{"compound": "Ni2Al3", "space_group": "P-3m1", "system": "N at a vacancy of Ni near Ni on Al's site, replacing one 1a Al atom", "method": "r²SCAN + defect scattering theory", "remark": "not checked against measurements", "average residual resistivity per at.% over crystal directions, dilute limit [μΩ cm per at.%]": 37.0, "a-axis residual resistivity per atomic percent in the dilute limit [μΩ cm per at.%]": 31.1, "dilute-limit defect resistivity per at.% for current along c [μΩ cm per at.%]": 48.8}
{"compound": "cubic PtAl₂", "space_group": "Fm3̄m, #225", "system": "rearranged defect that replaces one Al with C", "method": "r²SCAN + defect scattering theory", "remark": "not checked against measurements; less reliable, as a host atom has left its site", "residual resistivity per atomic percent in the dilute limit [μΩ cm per at.%]": 14.8}